Computed values

According to rVV10, LaHF2 (space group R3m) has a calculated smallest direct gap of 4.168 eV. According to r²SCAN+SOC, HfTiSi (space group Ima2) has a density of states within about 0.2 eV of the Fermi level of 0.413 states/eV per atom and an energy relative to the P-62m structure of 73.34 meV/atom. At the MACE-MPA-0 (machine-learned potential) level, Cd2In2O5 (space group R3m) shows a volume of 15.3 Å³/atom. According to r²SCAN+D3(BJ)-ATM, CsRbGeBr4 (space group I4mm) has a lowest optical phonon at the zone centre (negative if imaginary) of -39.83 cm⁻¹, a mean electronic relative permittivity of 4.726 and a long-wavelength refractive index (mean over directions) of 2.174. According to PBEsol, TaNb2Au3 (space group P4/mmm) (keeping the TaNb2Rh3 lattice) has a density of states within about 0.2 eV of the Fermi level of 0.635 states/eV per atom, a Drude plasma energy (mean over directions) of 7.101 eV, a Drude plasma energy (in the basal plane) of 7.875 eV, a Drude plasma energy (along c) of 5.219 eV, a resistivity times mean free path, ρλ (mean over directions) of 7.192 10⁻¹⁶ Ω m² and a resistivity times mean free path, ρλ (in the basal plane) of 5.628 10⁻¹⁶ Ω m². At the PBEsol level, Sc2CoIn (space group P4/mmm) ((100) plane strained biaxially by -1.5%) shows a density of states within about 0.2 eV of the Fermi level of 0.533 states/eV per atom, a mean Fermi velocity of 4.090 10⁵ m/s, a spin polarisation near the Fermi level of 2.97 % and a largest spin moment on one atom of 0.765 μB. At the PET-OMAD-S (machine-learned potential) level, Sc2RuNi (space group Fm-3m) shows a volume of 15.5 Å³/atom. At the PBEsol level, MgTi5 (space group P-6m2) shows a density of states within about 0.2 eV of the Fermi level of 1.024 states/eV per atom. According to vdW-DF2, Li2TaNbO6 (space group Amm2) (+1% biaxial strain in the (001) plane, other dimensions held) has an energy relative to the unstrained cell of 1.749 meV/atom and a mean in-plane stress, positive in tension of 1.865 GPa. At the LDA level, MgCd2HgO4 (space group Cmmm) (remark: doubtful: it includes the strain energy of another functional's geometry) shows an energy of mixing from MgCd3O4 and MgHg3O4 in the Cmmm structure of -6.140 meV/atom. At the r2SCAN level, MgNi4Sb (space group F-43m) shows a volume of 13.1 Å³/atom. According to vdW-DF2, MgPdZn2 (space group P4/mmm) has a resistivity times mean free path, ρλ (in the basal plane) of 7.698 10⁻¹⁶ Ω m² and a resistivity times mean free path, ρλ (along c) of 9.889 10⁻¹⁶ Ω m². According to LDA (VWN), HfTaCSb (space group P63mc) has a density of states within about 0.2 eV of the Fermi level of 0.282 states/eV per atom. At the r2SCAN level, Mg3Hf2TiIr3Ga3 (space group Imm2) ((001) plane strained biaxially by +3.6%) shows a lowest optical phonon at the zone centre (negative if imaginary) of 45.68 cm⁻¹, a mean electronic relative permittivity of 18.98 and a long-wavelength refractive index (mean over directions) of 4.356. At the rVV10 level, Zr2SnPtSe8 (space group P3m1) (+3% biaxial strain in the (0001) plane) shows a density of states within about 0.4 eV of the Fermi level of 0.228 states/eV per atom, an energy relative to the unstrained cell of 16.63 meV/atom and a mean in-plane stress, positive in tension of 3.376 GPa. At the PBEsol level, Ga2Al2As3Bi (space group R3m) shows a bulk modulus of 60 GPa.